DFT results

* (1 1 0) orthorhombic palladium monogermanide surface, 9.1 Å film: HISS work function 4.5 eV
* (1 0 0) tetragonal CeP<sub>2</sub>Ru<sub>2</sub> surface in I4/mmm, No. 139, 6.0 Å film: PBEsol (remark: doubtful: the cell's symmetry or starting geometry may have kept it from a lower structure) work function 4.1 eV